{"formula": "tetragonal Nb-Tc compound Nb2Tc", "sg": "I4/mmm, tetragonal", "xc": "r2SCAN meta-GGA", "theoretical density [g/cm³]": 9.41, "ΔE vs. competing phases [meV/atom]": -11, "atomization energy per atom [eV/atom]": 6.69, "density of states at the Fermi energy [per eV per atom]": 0.41}